Simulation summary

breaking of the Si–C bond in Si(OH)3-CH2SiH3 (model cluster for SiC or SiCO) by aqueous HF, no further explicit waters, etchant at 1 mol/L, associative path by B3LYP-D4/C-PCM (remark: this method missed its lab check) → Gibbs free energy rise ΔG (25 °C, between the two barrier-defining points of ωB97M-V) 179.2 kJ mol⁻¹
HF/H3PO4-induced Si–O scission in Si(OSiH3)2(OH)-OSiH3 (a cluster mimicking SiO2) in aqueous medium, with 3 extra water molecules treated explicitly, 1 mol L⁻¹ preassembled etchant, via an associative pathway by B3LYP-D4/C-PCM (remark: this method missed its lab check) → Gibbs free energy rise ΔG (25 °C, between the two barrier-defining points of ωB97M-V) 66.8 kJ mol⁻¹
rupture of the silicon–oxygen bond of the low-k organosilicate model compound Si(CH3)2(OH)-OSiH3 by the combined action of HF and H3O⁺ in an aqueous medium, 3 additional explicit water molecules, 1 M preassociated etchant, direct pathway without adduct formation by B3LYP-D4/C-PCM (remark: this method missed its lab check) → Gibbs free energy rise ΔG (25 °C, between the two barrier-defining points of ωB97M-V) 93.0 kJ mol⁻¹
reaction of HF with SiF3–OSi(OSiH3)3 (model compound for SiO2) that cleaves the Si–O linkage in aqueous solution, 3 additional explicit H₂O, etchant at 1 mol L⁻¹, associative reaction path by B3LYP-D4/C-PCM (remark: this method missed its lab check) → Gibbs free energy rise ΔG (25 °C, between the two barrier-defining points of ωB97M-V) 41.4 kJ mol⁻¹
the aqueous oxidation of the Si-Si bond of SiH3-SiH3 (a cluster model of silicon) by H2O2, 3 further explicit waters, etchant at 1 mol/L, multistep oxidation by B3LYP-D4/C-PCM (remark: this method missed its lab check) → Gibbs free energy rise ΔG (25 °C, between the two barrier-defining points of ωB97M-V) 131.9 kJ mol⁻¹
the aqueous cleavage of the Si-O bond of Si(OH)2-O in the ring Si(OH)2O(Si(OH)2O) (a cluster model of strained SiO2) by HF, 3 further explicit waters, etchant at 1 mol/L, associative path by B3LYP-D4/C-PCM (remark: this method missed its lab check) → Gibbs free energy rise ΔG (25 °C, between the two barrier-defining points of ωB97M-V) 19.7 kJ mol⁻¹
the aqueous cleavage of the Si-N bond of Si(NH2)3-NHBH2 (a cluster model of SiBN) by HF, 3 further explicit waters, etchant at 1 mol/L, associative path by B3LYP-D4/C-PCM (remark: this method missed its lab check; probably overstates the barrier, as another protonated group would leave first; ωB97M-V's Si-N barriers are far below those from measured etch rates) → Gibbs free energy rise ΔG (25 °C, between the two barrier-defining points of ωB97M-V) 109.7 kJ mol⁻¹
the aqueous cleavage of the Si-O bond of Si(OSiH3)F2-OSiH3 (a cluster model of SiO2) by HF, 1 further explicit water, etchant at 1 mol/L, associative path by B3LYP-D4/C-PCM (remark: this method missed its lab check) → Gibbs free energy rise ΔG (25 °C, between the two barrier-defining points of ωB97M-V) 67.3 kJ mol⁻¹
wet-etch step in which aqueous OH⁻ cleaves SiH3-Br at the Si-Br bond, with 3 extra water molecules treated explicitly, 1 mol L⁻¹ etchant, direct pathway involving no adduct by B3LYP-D4/C-PCM (remark: this method missed its lab check; rough, as its top isn't a saddle) → Gibbs free energy rise ΔG (25 °C, between the two barrier-defining points of ωB97M-V) 34.3 kJ mol⁻¹
rupture of the silicon–oxygen bond of the low-k organosilicate model compound Si(OSiH3)2(CH3)-OSiH3 by the combined action of HF and H3O⁺ in an aqueous medium, 3 additional explicit water molecules, 1 M preassociated etchant, direct pathway without adduct formation by B3LYP-D4/C-PCM (remark: this method missed its lab check) → Gibbs free energy rise ΔG (25 °C, between the two barrier-defining points of ωB97M-V) 92.1 kJ mol⁻¹
HF2⁻-induced splitting of Sn(OH)3-OSn(OH)3 (SnO2 model cluster) at its Sn–O bond under aqueous conditions, no further explicit waters, etchant at 1 mol/L, a path on which the metal first binds the new group by B3LYP-D4/C-PCM (remark: this method missed its lab check; the metal has fewer neighbors than in many solids, so may react far more easily than its film; the metal may hold too few waters; with so few waters the separated reactants lie too high, so the etchant seems too reactive; ωB97M-V's barriers on metals are below measured ones; forms with a further bridge, which can be much lower, were left out) → Gibbs free energy rise ΔG (25 °C, between the two barrier-defining points of ωB97M-V) 90.4 kJ mol⁻¹
the aqueous cleavage of the Si-O bond of Si(OSiH3)2(CH3)-OSiH3 (a cluster model of a low-k organosilicate) by F⁻ with NH4⁺, 3 further explicit waters, etchant at 1 mol/L, its parts already together, associative path by B3LYP-D4/C-PCM (remark: this method missed its lab check) → Gibbs free energy rise ΔG (25 °C, between the two barrier-defining points of ωB97M-V) 90.4 kJ mol⁻¹
the aqueous cleavage of the Si-Ge bond of Si(GeH3)(OH)2-GeH3 (a cluster model of SiGe) by OH⁻, 3 further explicit waters, etchant at 1 mol/L, associative path by B3LYP-D4/C-PCM (remark: this method missed its lab check; ωB97M-V's barriers for Ge and SiGe are far above those from measured etch rates) → Gibbs free energy rise ΔG (25 °C, between the two barrier-defining points of ωB97M-V) 64.0 kJ mol⁻¹
the aqueous cleavage of the Si-Si bond of SiH3-SiH3 (a cluster model of silicon) by OH⁻, 3 further explicit waters, etchant at 1 mol/L, associative path by B3LYP-D4/C-PCM (remark: this method missed its lab check) → Gibbs free energy rise ΔG (25 °C, between the two barrier-defining points of ωB97M-V) 60.1 kJ mol⁻¹
the aqueous cleavage of the Ge-Si bond of Ge(SiH3)(OH)2-SiH3 (a cluster model of SiGe) by HO2⁻ (keeping its O-O bond), 3 further explicit waters, etchant at 1 mol/L, associative path by B3LYP-D4/C-PCM (remark: this method missed its lab check; ωB97M-V's barriers for Ge and SiGe are far above those from measured etch rates) → Gibbs free energy rise ΔG (25 °C, between the two barrier-defining points of ωB97M-V) 100.3 kJ mol⁻¹
the aqueous oxidation of the Ge-Si bond of GeH2(SiH3)-SiH3 (a cluster model of SiGe) by peracetic acid with HF, 3 further explicit waters, etchant at 1 mol/L, its parts already together, one-step oxidation by B3LYP-D4/C-PCM (remark: this method missed its lab check; ωB97M-V's barriers for Ge and SiGe are far above those from measured etch rates) → Gibbs free energy rise ΔG (25 °C, between the two barrier-defining points of ωB97M-V) 100.6 kJ mol⁻¹
aqueous-phase scission of the gallium–oxygen bond in Ga(OH)F(H2O)-OGa(OH)2(H2O) (a molecular model for Ga2O3) by the F⁻ ion, microsolvated by 3 extra waters, 1 mol/L etchant, metal binds the entering ligand first by B3LYP-D4/C-PCM (remark: this method missed its lab check; the metal has fewer neighbors than in many solids, so may react far more easily than its film; the metal may hold too few waters; ωB97M-V's barriers on metals are below measured ones; forms with a further bridge, which can be much lower, were left out) → Gibbs free energy rise ΔG (25 °C, between the two barrier-defining points of ωB97M-V) 21.9 kJ mol⁻¹
the aqueous cleavage of the Si-N bond of Si(OH)3-NH2 (a cluster model of silicon nitride) by water, no further explicit waters, etchant at 1 mol/L, associative path by B3LYP-D4/C-PCM (remark: this method missed its lab check; ωB97M-V's Si-N barriers are far below those from measured etch rates) → Gibbs free energy rise ΔG (25 °C, between the two barrier-defining points of ωB97M-V) 91.5 kJ mol⁻¹
Si-O bond cleavage in Si(OH)2F-OH by H3PO4 in aqueous solution, 3 additional explicit H₂O, etchant at 1 mol L⁻¹, associative reaction path by B3LYP-D4/C-PCM (remark: this method missed its lab check) → Gibbs free energy rise ΔG (25 °C, between the two barrier-defining points of ωB97M-V) 35.5 kJ mol⁻¹
reaction of H2SO4 with Ti(OH)3–OTi(OH)3 (model compound for TiO2) that cleaves the Ti–O linkage in aqueous solution, with 3 extra waters treated explicitly, 1 mol L⁻¹ preassembled etchant, metal first coordinates the incoming group by B3LYP-D4/C-PCM (remark: this method missed its lab check; a lower path may exist; the metal has fewer neighbors than in many solids, so may react far more easily than its film; the metal may hold too few waters; ωB97M-V's barriers on metals are below measured ones; forms with a further bridge, which can be much lower, were left out) → Gibbs free energy rise ΔG (25 °C, between the two barrier-defining points of ωB97M-V) 43.6 kJ mol⁻¹
reaction Si(GeH3)(SiH3)(OH)-H + F⁻ (Si-H cleavage, aqueous, SiGe cluster model), 3 additional explicit H₂O, etchant at 1 mol L⁻¹, associative reaction path by B3LYP-D4/C-PCM (remark: this method missed its lab check) → Gibbs free energy rise ΔG (25 °C, between the two barrier-defining points of ωB97M-V) 91.6 kJ mol⁻¹
aqueous cleavage of the Zn-O bond of Zn(OH)(H2O)2-OIn(OH)2(H2O) (a cluster model of an oxide of In, Ga, Zn or Sn, such as IGZO or ITO) by F⁻, microsolvated by 3 extra waters, 1 mol/L etchant, metal binds the entering ligand first by B3LYP-D4/C-PCM (remark: this method missed its lab check; the metal has fewer neighbors than in many solids, so may react far more easily than its film; the metal may hold too few waters; ωB97M-V's barriers on metals are below measured ones; forms with a further bridge, which can be much lower, were left out) → Gibbs free energy rise ΔG (25 °C, between the two barrier-defining points of ωB97M-V) 33.8 kJ mol⁻¹
wet-etch step in which aqueous HF2⁻ cleaves the Si-Si bond of the Si(OSiH3)2(SiH3)-SiH3 cluster representing the silicon underlying the native oxide, 3 additional explicit H₂O, etchant at 1 mol L⁻¹, associative reaction path by B3LYP-D4/C-PCM (remark: this method missed its lab check; B3LYP-D4 and ωB97M-V disagree, so the saddle may be misplaced) → Gibbs free energy rise ΔG (25 °C, between the two barrier-defining points of ωB97M-V) 90.4 kJ mol⁻¹
the aqueous cleavage of the Si-N bond of Si(NH2)3-N(SiH3)2 (a cluster model of silicon nitride) by HF2⁻ with NH4⁺, 3 further explicit waters, etchant at 1 mol/L, its parts already together, associative path by B3LYP-D4/C-PCM (remark: this method missed its lab check; probably overstates the barrier, as another protonated group would leave first; a lower path may exist; ωB97M-V's Si-N barriers are far below those from measured etch rates) → Gibbs free energy rise ΔG (25 °C, between the two barrier-defining points of ωB97M-V) 101.1 kJ mol⁻¹
the aqueous oxidation of the Ge-Sn bond of Ge(OH)3-SnH3 (a cluster model of GeSn) by H2O2, 3 further explicit waters, etchant at 1 mol/L, multistep oxidation by B3LYP-D4/C-PCM (remark: this method missed its lab check) → Gibbs free energy rise ΔG (25 °C, between the two barrier-defining points of ωB97M-V) 99.8 kJ mol⁻¹
OH⁻-induced splitting of Si(OH)3-OSiH3 (SiO2 model cluster) at its Si–O bond under aqueous conditions, 3 additional explicit H₂O, etchant at 1 mol L⁻¹, associative reaction path by B3LYP-D4/C-PCM (remark: this method missed its lab check) → Gibbs free energy rise ΔG (25 °C, between the two barrier-defining points of ωB97M-V) 70.5 kJ mol⁻¹
aqueous cleavage of the Si-O bond of Si(OH)3-OAl(OH)3⁻ (a cluster model of a silicate of Al) by HF with H3O⁺, with 3 extra water molecules treated explicitly, 1 mol L⁻¹ preassembled etchant, via an associative pathway by B3LYP-D4/C-PCM (remark: this method missed its lab check; the metal has fewer neighbors than in many solids, so may react far more easily than its film; the metal may hold too few waters; forms with a further bridge, which can be much lower, were left out) → Gibbs free energy rise ΔG (25 °C, between the two barrier-defining points of ωB97M-V) 66.2 kJ mol⁻¹
wet chemical oxidation of the Si-Si bond in silicon (cluster model SiH2(OH)-SiH2F) by aqueous HO2⁻, explicit solvation by 3 extra waters, 1 molar etchant, oxidation in more than one elementary step by B3LYP-D4/C-PCM (remark: this method missed its lab check) → Gibbs free energy rise ΔG (25 °C, between the two barrier-defining points of ωB97M-V) 24.0 kJ mol⁻¹
aqueous cleavage of the Si-O bond of Si(OH)-O at a corner of the cube Si8O12, whose other corners bear H (a cluster model of SiO2) by HF2⁻, 3 additional explicit H₂O, etchant at 1 mol L⁻¹, associative reaction path by B3LYP-D4/C-PCM (remark: this method missed its lab check) → Gibbs free energy rise ΔG (25 °C, between the two barrier-defining points of ωB97M-V) 62.7 kJ mol⁻¹
the aqueous cleavage of the Si-Si bond of Si(SiH3)2(OH)-SiH3 (a cluster model of silicon) by HF, 2 further explicit waters, etchant at 1 mol/L, associative path by B3LYP-D4/C-PCM (remark: this method missed its lab check) → Gibbs free energy rise ΔG (25 °C, between the two barrier-defining points of ωB97M-V) 124.1 kJ mol⁻¹
water attack on cluster-modeled Al2O3 (Al(OH)F(H2O)-OAl(OH)2(H2O)) with Al-O bond rupture in aqueous solution, hydrolysis in pure water, 3 additional explicit water molecules by B3LYP-D4/C-PCM (remark: this method missed its lab check; the metal has fewer neighbors than in many solids, so may react far more easily than its film; the metal may hold too few waters; ωB97M-V's barriers on metals are below measured ones; forms with a further bridge, which can be much lower, were left out) → Gibbs free energy rise ΔG (25 °C, between the two barrier-defining points of ωB97M-V) 34.8 kJ mol⁻¹
NH3-induced splitting of the Si–N bond in a water-solvated silicon nitride cluster (Si(OH)3-N(SiH3)2), 3 additional explicit H₂O, etchant at 1 mol L⁻¹, associative reaction path by B3LYP-D4/C-PCM (remark: this method missed its lab check; ωB97M-V's Si-N barriers are far below those from measured etch rates) → Gibbs free energy rise ΔG (25 °C, between the two barrier-defining points of ωB97M-V) 107.1 kJ mol⁻¹